Calculated properties

InAlP2 in the P-4m2 structure with 12.5% Mg occupancy of the In sublattice (1.4×10²¹ cm⁻³), ordered alloy, periodic array of neutral dopants, at the undoped r2SCAN lattice, no spin-orbit coupling | TASK on r2SCAN geometries (remark: the same calculation in HSE06 missed its lab check; the band edge that is followed isn't the host's outermost in this method) | calculated hole-induced band gap change in the pristine host (jellium model, equal carrier density) 0.064 eV
P at the coincidence interface of Cu(111) with two sheets of graphene, one solute atom per 0.66 nm², matched at 12:13 surface cells, rotated by 16.1°, graphene strained by -1.5% and -1.5% | RPBE+D4 (remark: the same calculation in r2SCAN missed its lab check; an idealized interface, with no sites tried inside the graphene) | ΔW_sep per solute atom (Rice-Wang), solute on the Cu fracture surface, negative for embrittlement -0.05 eV
silicon-rich amorphous SiN:H containing 13 at.% hydrogen (modeled as Si52N56H16), reaction Si-Si + HCl → Si-Cl + H-Si of one molecule with one Si-Si bond, at one 2.43 Å bond picked for a low transition state, with the attacked Si bonded to 1 H, 2 N and 1 Si, and the leaving Si to 3 N and 1 Si at angles of 91°, 98° and 145° to the bond | PBE0-D3(BJ) on r2SCAN+rVV10 geometries (remark: barely checked against measurements; the glass is a bond-switching model; probably about 0.2 eV too low, to judge by coupled cluster on molecules) | energy of the transition state with respect to the separated reactants (free molecule and glass) 0.78 eV | transition-state energy above the molecule's lowest state beside the bond 1.28 eV
amorphous In-Zn oxide (In:Zn = 1:2), O atom (bonded to 2 In and 2 Zn; to 1 In and 2 Zn without the defect; 2.60 Å from the defect) at an O vacancy holding two H (charge 0; as two H on metals; the missing O was bonded to 2 In and 2 Zn; nearest metals In at 2.1 Å, Zn at 2.2 Å, Zn at 2.4 Å, In at 2.8 Å and Zn at 3.0 Å) | DFT-r2SCAN (remark: not checked against measurements; a learned potential made the glass; includes a lasting rearrangement of the glass; with the core hole its sign may differ) | initial-state O 1s core-level binding energy shift relative to the O average in the defect-free film 0.07 eV | O 1s binding energy shift without final-state effects, relative to the same atom in the absence of the defect 0.09 eV
vacancy-compensated La-doped HfO2 in the antipolar Pbca structure, 6.25% La on cation sites, 1.56% V_O on O sites, clamped to the polar phase's (001) plane at -3% biaxial strain, in its own lowest orientation, one quasi-random Hf30La2O63 cell | HSE06 on r2SCAN+rVV10 geometries (remark: not checked against measurements) | HOMO energy relative to the polar Pca2_1 film, anion-aligned -0.11 eV | conduction band edge relative to that of the polar Pca21 film, with levels aligned at the anions -0.18 eV
AlN(0001) (0.75 ML OH and 0.25 ML H2O filling the Al top sites) + 4.0 HF adsorbed per nm², removal of one surface atom as NH3(g), 1.00 nm² cell | rev-vdW-DF2//r2SCAN+rVV10 (remark: not checked against measurements; a rebuilt layer, which a real surface needn't reach; an upper bound; the polar slab has an unscreened field; the starting surface has a lower form) | removal energy at the easiest site found, with any ligands taken from the surface 2.05 eV
β-Si3N4(0001) surface terminated with 6.0 NH2 and 6.0 NH per nm², gain peak (mostly the antisymmetric N-H stretch of weakly hydrogen-bonded NH2 bonded to Si) in the infrared difference spectrum (after less before, reacting groups only, field normal to the surface, 20 cm-1 line width) of the step N-H* + SiMe3Cl → N-SiMe3* + HCl, 1.5 nm² cell | r2SCAN+rVV10 (remark: such values missed their lab check in r2SCAN+rVV10; the product may have lower forms) | wave number (harmonic) 3619 cm-1
CdS (F-43m), in tension along [100], other stresses relaxed | DFT-r2SCAN (remark: past the first instability in r2SCAN) | strain energy at 55% tensile strain 949.2 meV per atom | strain energy at 57.5% tensile strain 1014.7 meV per atom
alpha-alumina (R-3c), (Zn_{Al} + Hf_{Al}) complex, charge +1, spin 1/2, about C1 symmetry, nucleus: O with 3 Al at 1.88 to 1.99 Å and 1 Zn at 1.95 Å, with the most spin | DD-PBE0 on HSE06 geometries (remark: HSE06, which gave the structure, may spread the hole too far) | isotropic hyperfine parameter a for ¹⁷O -35.5 MHz | uniaxial hyperfine constant b of the oxygen-17 nucleus (A∥ = a + 2b) -76.5 MHz | oxygen-17 quadrupole coupling constant (QCC) -9.84 MHz | site spin magnetisation (Voronoi-cell integration) 0.462 electrons
(0001) face of ruthenium with 25% of its hcp hollows filled by oxygen in a 2×2 superstructure, surface Ru atom (bonded to 9 Ru, and to F of the adsorbate; 1.2 Å below the adsorbate-free surface's top heavy atom; one of 4 alike) beside the adsorbed product of the step WF6 → WF5* + F*, coverage 0.99 per nm² | RPBE ΔSCF on r2SCAN+rVV10 geometries (remark: its lab check passed, but had no case like this; the product may have lower forms) | Ru 3d5/2 BE (vs. EF, one-point calibration to experiment) 279.74 eV | ΔBE(Ru 3d5/2) vs. the substrate peak -0.25 eV
amorphous In-Ga-Zn-O (In:Ga:Zn = 1:1:2), O atom (bonded to 4 Zn; 3.27 Å from the defect) at an O vacancy (charge 0; the missing O was bonded to 1 In, 1 Ga and 2 Zn; nearest metals Zn at 1.8 Å, In at 1.9 Å, Zn at 1.9 Å, Ga at 2.5 Å and Zn at 3.4 Å) | DFT-r2SCAN (remark: such values missed their lab check; a learned potential made the glass) | NQCC C_Q for ¹⁷O 3.18 MHz | EFG asymmetry parameter η 0.49
Al2O3 on arsenic-terminated (001) In0.5Ga0.5As, Al atom (bonded to 1 F at 1.70 Å and 4 O at 1.82 to 2.03 Å; bonded to the added F; 2.3 Å into the amorphous Al2O3 from the interface) at an As dangling bond (backed by one As, one Ga and one In) with added F (charge -2; at the interface) in a stack | DFT-HSE06 (remark: one small model of the interface; the alloy is an ordered stand-in; the passivant doesn't stay bonded at the defect; the defect has rebonded away from its first site) | ground-state intrinsic atomic orbital charge q_IAO of Al 1.37 e